Calculated properties

At the r2SCAN level, a Ga atom (bonded to 4 O; 3.33 Å from the defect) at interstitial H (charge -1; as a hydroxyl; nearest metals Ga at 2.4 Å, Zn at 2.7 Å, In at 2.7 Å, In at 2.9 Å and Ga at 2.9 Å) in reduced-density amorphous InGaZnO₄ (ρ = 4.75 g cm⁻³) (remark: such values missed their lab check; a learned potential made the glass; it may ionize in a larger cell; metals trap two of the electrons, and in HSE06 such forms are almost never as stable as charge +1) shows a quadrupole interaction constant C_Q of the ⁷¹Ga nucleus of -16.0 MHz and a quadrupole asymmetry parameter η of 0.29.